Calculated properties

Li4Ag4Au (I4/mmm, #139) / r2SCAN / ρλ product along the least favorable axis 18.8 ×10⁻¹⁶ Ω m²